DFT results

r2SCAN+rVV10 predicts that SrCaSn2Br8 (P2/m) has a CBM effective mass of 0.66 m0.
r2SCAN predicts that ZrPd6Al5 (Cmmm) has a calculated band gap of 0.00 eV.